| Crystal | Symmetry | System | Functional | Remark | Surface energy γ [J m⁻²] | lab value |
|---|---|---|---|---|---|---|
| Cr3Si-type V₃Ge(221) slab | - | - | DFT (r2SCAN) | - | 2.37 | - |
| Al4SiC4 | Pnma | (011) surface | DFT (r2SCAN) | - | 1.90 | - |
| PdIn2 | Fm-3m | (111) surface | DFT (r2SCAN) | - | 0.82 | - |
| Cd₄TeSe₂S(110) slab | I4̄2m, no. 121 | - | r2SCAN+rVV10 | - | 0.47 | - |
| Ba₃AlO₅(101) slab | I4/mcm, no. 140 | - | DFT (r2SCAN) | - | 0.64 | - |
| MnCoAl₂(112) slab | I4/mmm, no. 139 | - | DFT (r2SCAN) | - | 1.71 | - |
| Ca2H3Br | P-3m1 | (0001) surface | DFT (r2SCAN) | - | 0.48 | - |
| rocksalt gallium phosphide(331) slab | Fm3̄m, no. 225 | - | DFT (r2SCAN) | - | 0.05 | GaP (zinc-blende, F-43m): surface energy 1.9 J/m² ((110) face) |
| Mg₂Rh₅GeB₂(100) slab | P4/mbm, no. 127 | - | DFT (r2SCAN) | - | 2.04 | - |
| Fe13Ge2 | C2/m | (114) surface | DFT (r2SCAN) | - | 2.22 | - |
| MgNi₄As₂(221) slab | P4₂/mnm, no. 136 | no spin | DFT (r2SCAN) | - | 1.25 | - |
| Y₆Ni₂Rh(011) slab | Immm, no. 71 | no spin | DFT (r2SCAN) | - | 1.10 | - |
| Li₂BeI₄(110) slab | I4̄, no. 82 | - | r2SCAN+rVV10 | - | 0.30 | - |
| Pd₆Au₅Ge(123) slab | Immm, no. 71 | - | DFT (r2SCAN) | - | 1.21 | - |
| ScInTe₃(101̄7) slab | R3m, no. 160 | - | r2SCAN+rVV10 | - | 0.52 | - |
| Ba3IrO6 | C2/m | (110) surface | DFT (r2SCAN) | perhaps lowered by a distortion | 0.80 | - |
| Y₂GaSn(101̄) slab | P2₁/m, no. 11 | - | DFT (r2SCAN) | - | 0.88 | - |
| ZnAl₂GeN₄(100) slab | Pmn2₁, no. 31 | - | DFT (r2SCAN) | - | 2.21 | - |
| MnTi₂S₆(001) slab | C2/m, no. 12 | - | DFT (r2SCAN) | - | 0.04 | - |
| rubidium lithium molybdate (RbLiMoO₄) | P6₃, no. 173 | (112̄0) surface plane | DFT (r2SCAN) | - | 0.34 | - |
| BaCo₅P₃(001) slab | Cmcm, no. 63 | - | DFT (r2SCAN) | - | 1.29 | - |
| MnFeGe₂(021) slab | P2₁, no. 4 | - | DFT (r2SCAN) | - | 1.02 | - |
| LiPt₇(110) slab | Fm3̄m, no. 225 | - | DFT (r2SCAN) | - | 1.95 | - |
| indium fluoride (InF₃) | R3̄c, no. 167 | (112̄0) surface plane | DFT (r2SCAN) | - | 0.85 | - |